gaseous LaHEt2, name: diethylhydridolanthanum by ωB97X-D3(BJ) -> E_ZPE 3.511 eV
SiOCH model surface of methylated a-SiO2 (2.8 Si-CH3/nm², 1.4 OH/nm²), reaction O-H* + HfCp2Me2 → O-Hf(C5H5)2Me* + CH4 (HfCp2Me2 = bis(cyclopentadienyl)dimethylhafnium), slab cell with a surface area of 1.45 nm² by r2SCAN+rVV10 (remark: one patch of a glass that a learned potential made; the slab may have a lower form) -> length of the new Hf-O bond in the product 1.97 angstrom
thermal ALD of TiSi on Si-terminated TiSi(210) (axes b < c < a) from TiCl4, then SiHCl3, then H2, doses: 10 Pa for 2 s then 100 Pa for 10 s then 100 Pa for 10 s, with 5 s purges by a mean-field microkinetic model on rev-vdW-DF2 (worse than guessing on published processes) (remark: this model missed its lab check; no growth of TiSi; that may be false, as this functional puts deposition too far uphill) -> net number of Si atoms deposited per unit area per cycle at 200 °C 0.00 atoms/nm², net number of Ti atoms deposited per unit area per cycle at 200 °C 0.00 atoms/nm²
amorphous TiO2 film surface with an areal OH density of 4.1/nm², reaction O-H* + SiMe2(NMe2)2 → O-SiMe2(NMe2)* + HNMe2 (SiMe2(NMe2)2 = bis(dimethylamino)dimethylsilane), slab cell with a surface area of 1.46 nm² by r2SCAN+rVV10 (remark: one patch of a glass that a learned potential made) -> length of the new Si-O bond in the product 1.65 angstrom
the aqueous cleavage of the Si-O bond of Si(OSiH3)3-OH (a cluster model of SiO2) by HO2⁻ (keeping its O-O bond), 3 further explicit waters, etchant at 1 mol/L, associative path by ωB97M-V/SMD//B3LYP-D4 (remark: this method missed its lab check) -> gas-phase electronic term ΔE‡_gas of the Gibbs energy of activation at 25 °C 72.7 kJ mol⁻¹, continuum solvation component of the Gibbs free energy barrier at 25 °C -1.2 kJ mol⁻¹, zero-point vibrational energy (ZPVE) contribution to the Gibbs energy of activation at 25 °C -2.6 kJ mol⁻¹, thermal contribution to the activation enthalpy (excluding zero-point energy) at 25 °C -4.0 kJ mol⁻¹, −TΔ‡S (25 °C) 9.7 kJ mol⁻¹
bixbyite In2O3, nitrogen interstitial, charge +1, spin 1, about C1 symmetry, nucleus: In with 5 O at 2.07 to 2.22 Å and 1 N at 2.42 Å, 2.42 Å from the atom with the most spin by r2SCAN on HSE06 geometries (remark: the isotropic part lacks core polarization) -> isotropic part of the ¹¹⁵In hyperfine interaction 26.5 MHz, ¹¹⁵In anisotropic HF coupling A_aniso (A∥ = A_iso + 2A_aniso) 7.55 MHz
slab model of the tetragonal HfO2 (110) surface (P42/nmc, free-standing, 8 cation layers), indexed with a = 3.6 Å, b = 3.6 Å, c = 5.2 Å, coverage of 2 H2O per 26 Å² on each surface by LDA on r2SCAN+rVV10 geometries (remark: not checked against measurements; it may have no barrier to the lower form; sensitive to the arrangement of H; only metastable) -> absolute vacuum-level difference between the two surfaces 0.00 eV
gas-phase ion-pair formation e⁻ + MoO2Cl2(NMe3) → MoO2Cl(NMe3)⁺ + Cl⁻ + e⁻ by PBE0-D3(BJ)//ωB97X-D3(BJ) (remark: not checked against measurements) -> thermochemical reaction threshold ΔE(0 K) 6.75 eV
gas-phase reaction Cr(CO)5(NMe3) → Cr(CO)5 + NMe3 by ωB97M-V//PBE0-D3(BJ) (remark: this method missed its lab check) -> bond dissociation enthalpy at 298 K 120.4 kJ mol⁻¹, Gibbs free energy of reaction at 298 K and 1 bar 64 kJ mol⁻¹, Gibbs free energy of reaction at 500 K and 1 bar 25 kJ mol⁻¹, Gibbs free energy of reaction at 700 K and 1 bar -14 kJ mol⁻¹
clean TiN(100), reaction [C2H2N3]* + MoCl5 → Cl* + [C2H2N3]MoCl4* at a full inhibitor layer of 1,2,4-triazole (bound by triazole → C2H2N3* + ½ H2; 5.6 per nm²), at a gas pressure of 10 Pa, in a 1.78 nm² simulation cell by transition-state theory on r2SCAN+rVV10 (remark: not checked against measurements; from a constrained structure, not a true saddle; the final products' energy is unknown; with estimated vibrations) -> log10(net TOF / s⁻¹) at 250 °C, without competing reactions -35.4, log10(net TOF / s⁻¹) at 400 °C, without competing reactions -28.0, log10(net TOF / s⁻¹) at 550 °C, without competing reactions -23.3
pair of neutral B and Bi atoms in vacuum, lowest electronic state found, relative to the separated-atom limit by scalar-relativistic LDA (remark: not checked against measurements; lacks spin-orbit coupling, which matters here) -> interaction energy ΔE_int at 1.4 Å 6.806 eV, interaction energy ΔE_int at 1.5 Å 2.801 eV, interaction energy ΔE_int at 1.6 Å 0.212 eV, interaction energy ΔE_int at 1.8 Å -2.295 eV, interaction energy ΔE_int at 2 Å -3.121 eV
an isolated pair of neutral S and As atoms, lowest electronic state found, relative to the separate atoms by scalar-relativistic ωB97M-V (remark: not checked against measurements) -> interaction energy ΔE_int at 0.5 Å 1053.0 eV, interaction energy ΔE_int at 0.6 Å 581.3 eV, interaction energy ΔE_int at 0.7 Å 335.4 eV, interaction energy ΔE_int at 0.8 Å 206.9 eV, interaction energy ΔE_int at 0.9 Å 133.7 eV, interaction energy ΔE_int at 1 Å 87.97 eV
the reaction CH3C(O)2CHC(CH2)O* + O* → CH3C(O)2CHC(CH)O* + OH* on Ru(10-15) by RPBE//rev-vdW-DF2 -> E_TS − E_IS, with the reactants adsorbed separately as the initial state 2.06 eV
diamond cubic Si (Fd-3m, No. 227), carbon interstitial, charge +1, spin 1/2, about C2v symmetry, nucleus: Si with 4 Si at 2.34 to 2.36 Å, 5.32 Å from the atom with the most spin, mean of 4 alike by DD-PBE0 on HSE06 geometries -> ∫(ρ↑ − ρ↓) dV over the atom's Voronoi cell 0.011 electrons
Al(CH3CH(CH2)CH3)F2/Al3Ti(110) (Al-terminated) by r2SCAN+rVV10//rev-vdW-DF2 (remark: the same calculation in rev-vdW-DF2 missed its lab check on binding energies) -> harmonic free energy of adsorption at 10 Pa and 200 °C -0.83 eV, harmonic free energy of adsorption at 10 Pa and 300 °C -0.55 eV, harmonic free energy of adsorption at 10 Pa and 400 °C -0.27 eV
near-interface N_O with added H in a-SiO2/a-InGaZnO4 (model 2), 1.5 angstroms inside the InGaZnO4 (amorphous) from interface 1 by hybrid DFT (HSE06) (remark: one site in one model; the passivant doesn't stay bonded at the defect; this method missed its lab check) -> A_iso(14N) of the atom with the highest spin population, q = +1 34.2 MHz
near-interfacial V_Si center in a Si3N4-on-Si(001) stack, interface 2, 5.5 Å deep in Si, site with Si coordination number 4, μ_e at the VBM of Si, Si as the atomic reservoir by HISS (remark: one site in one model; not checked against measurements) -> defect formation energy E_f for q = 0 3.13 eV, defect formation energy E_f for q = -1 4.46 eV, defect formation energy E_f for q = -2 6.13 eV
splitting of surface-bound Ta(NH3)I3 into surface-bound TaI3 and NH3 on the nitrogen-terminated (10-11) face of the epsilon phase of TaN by harmonic transition-state theory on r2SCAN+rVV10//rev-vdW-DF2 (remark: the same calculation in rev-vdW-DF2 missed its lab check on barriers; only an estimate, as no saddle converged) -> log10 of the forward rate constant in s⁻¹ at 200 °C 6.3, log10 of the forward rate constant in s⁻¹ at 300 °C 7.7, log10 of the forward rate constant in s⁻¹ at 400 °C 8.6, log₁₀(k_−1/s⁻¹), reverse step, per site with θ = 1 for each reacting adsorbate, T = 300 °C 0.9
oxygen interstitial (O_i) in a-In-Ga-Zn-O with In:Ga:Zn = 1:1:2, where, in charge state 0, a peroxide bond joins an O lying 1.96 Å from Zn and 2.16 Å from In to an O lying 2.00 and 2.25 Å from two Zn atoms by HSE06 (relaxed in HSE06) (remark: a learned potential made the glass; not checked against measurements, and a related check on crystals missed; one site in one model) -> effective Hubbard correlation energy U of the defect -0.93 eV
non-crystalline InGaZnO4, O atom (bonded to 1 Ga and 2 Zn; 3.97 Å from the defect) at an O vacancy (charge +2; the missing O was bonded to 1 Ga and 3 Zn; nearest metals Zn at 2.1 Å, Zn at 2.1 Å, Ga at 2.1 Å, Zn at 2.3 Å and Ga at 3.1 Å) by LAK on r2SCAN geometries (remark: such values missed their lab check; a learned potential made the glass) -> ¹⁷O quadrupole coupling constant (C_Q) 3.56 MHz
amorphous hydrogenated silicon with 10 at.% hydrogen content (simulated as H12Si108), reaction Si-Si + HF → Si-F + H-Si of one molecule with one Si-Si bond, Si bonded to 4 Si is attacked and Si bonded to 4 Si leaves, its back bonds at 82°, 111° and 132° to the one 2.49 Å bond chosen for a low TS by transition-state theory on r2SCAN+rVV10 (remark: not checked against measurements; a learned potential made the glass; other bonds change too; the highest of 2 saddles; no tunnelling or back reaction) -> log10 of the pre-exponential factor in s⁻¹ at 25 °C, including the zero-point contribution 14.5, log₁₀ of the elementary-step rate constant in s⁻¹ once the molecule has reached the bond, at 400 °C 7.2, log10 of the pre-exponential factor in s⁻¹ at 400 °C, including the zero-point contribution 13.2, log₁₀ of the elementary-step rate constant in s⁻¹ once the molecule has reached the bond, at 900 °C 9.4, log10 of the pre-exponential factor in s⁻¹ at 900 °C, including the zero-point contribution 12.8
N2H4* dissociation to NH2NH* + H* on Cl/Rh(111) with 6.0 Cl atoms/nm², lateral cell area: 1.01 nm² by harmonic transition-state theory on optB88-vdW//rev-vdW-DF2 (remark: the same calculation in rev-vdW-DF2 missed its lab check on clean surfaces' barriers) -> log10 of the forward rate constant in s⁻¹ at 200 °C 2.1, log10 of the forward rate constant in s⁻¹ at 300 °C 4.1, log10 of the forward rate constant in s⁻¹ at 400 °C 5.5, log₁₀(k_−1/s⁻¹), reverse step, per site with θ = 1 for each reacting adsorbate, T = 300 °C 5.8
gas-phase addition of HCl to MoO2F2 to form MoO(OH)ClF2 by transition-state theory with Eckart tunneling on PW6B95-D3(BJ)//ωB97X-D3(BJ) (remark: not checked against measurements; part of the path wasn't followed, so the barrier may be higher; may be far slower at low pressure) -> log₁₀ of the second-order rate constant (cm³ molecule⁻¹ s⁻¹) in the infinite-pressure limit at 100 °C -21.1, log₁₀ of the second-order rate constant (cm³ molecule⁻¹ s⁻¹) in the infinite-pressure limit at 200 °C -19.5, log₁₀ of the second-order rate constant (cm³ molecule⁻¹ s⁻¹) in the infinite-pressure limit at 300 °C -18.4, log₁₀ of the second-order rate constant (cm³ molecule⁻¹ s⁻¹) in the infinite-pressure limit at 400 °C -17.6
pair of neutral Cr and Te atoms in vacuum, lowest electronic state found, relative to the separated-atom limit by scalar-relativistic Hartree-Fock (remark: not checked against measurements) -> interaction energy ΔE_int at 0.7 Å 641.8 eV, interaction energy ΔE_int at 0.8 Å 404.4 eV, interaction energy ΔE_int at 0.9 Å 266.5 eV, interaction energy ΔE_int at 1 Å 178.3 eV, interaction energy ΔE_int at 1.1 Å 118.6 eV, interaction energy ΔE_int at 1.2 Å 78.18 eV
the gas-phase reaction HfMe4 + H2S → HfMe3(SH) + CH4 by CCSD(T)//PBE0-D3(BJ) (remark: not checked against measurements; a structure keeps a stray imaginary mode) -> 298 K reaction enthalpy -143.3 kJ mol⁻¹
unimolecular decomposition of SbF3(g) to SbF2(g) and F(g) by ωB97M-V//ωB97X-D3(BJ) (remark: not checked against measurements) -> BDE(0 K) 4.93 eV
pair of neutral Li and Xe atoms in vacuum, lowest electronic state found, relative to the separated-atom limit by scalar-relativistic ωB97M-V (remark: not checked against measurements) -> interaction energy ΔE_int at 0.35 Å 950.5 eV, interaction energy ΔE_int at 0.4 Å 689.9 eV, interaction energy ΔE_int at 0.45 Å 517.7 eV, interaction energy ΔE_int at 0.5 Å 396.9 eV, interaction energy ΔE_int at 0.6 Å 240.9 eV, interaction energy ΔE_int at 0.7 Å 150.5 eV
aqueous C3H11N2⁺, singlet, protonated at amine N; ligand, in any protonation state: 1,3-diaminopropane by ωB97M-V/SMD//B3LYP-D4 with no outer waters -> IAO charge on the most negative donor atom -0.69 e, intrinsic atomic orbital (IAO) charge of the most positive hydrogen 0.377 e
Al (Fm-3m, No. 225), under [210] uniaxial tensile stress by DFT (r2SCAN) -> true stress σ at a tensile strain of 1% 1.04 GPa, true stress σ at a tensile strain of 2.5% 2.47 GPa, true stress σ at a tensile strain of 5% 4.53 GPa, true stress σ at a tensile strain of 7.5% 5.96 GPa, true stress σ at a tensile strain of 10% 6.72 GPa, true stress σ at a tensile strain of 12.5% 6.97 GPa
excess nitrogen atom in a-Ru50Ta50, average over simulation cells, zero-point energy not included by PBEsol on rescaled r2SCAN geometries (remark: not checked against measurements; for H in metallic glasses such barriers are mostly above the measured ones; a learned potential made the glass) -> permeation activation energy E_P per atom with respect to N2 gas -0.36 eV, diffusion energy barrier 1.73 eV
one Ru atom on free-standing pristine monolayer 1H-WSe2, at 4% biaxial tension, where it lands by r2SCAN+rVV10 -> Bader charge on the Ru atom 0.21 e, Hirshfeld spin moment of Ru 1.53 μ_B, total spin moment M_tot 2 μ_B, shortest ruthenium–selenium distance 2.40 angstrom, shortest ruthenium–tungsten distance 2.66 angstrom
Pb2ZrTiO6 (R3m), interstitial H by hybrid DFT (HSE06) (remark: a lower state may be missing; a charge may not be stable) -> no-phonon line energy for hole trapping by the defect in charge state 0 3.26 eV, structural relaxation energy after a defect of charge 0 captures a hole 0.84 eV, average phonon energy for hole capture in charge state 0 79 meV, HR factor S, lower limit (h⁺ capture, charge state 0) 10.6, classical barrier height E_b for nonradiative h⁺ capture at q = 0 1.72 eV, emission maximum assuming radiative hole capture by a center of charge 0 2.41 eV